* MgSn5Te6 [No. 12], substitutional gallium on the tin site (site 2 of 3), sublattice concentration 1/15: r2SCAN (remark: doubtful) ΔE_sub 0.34 eV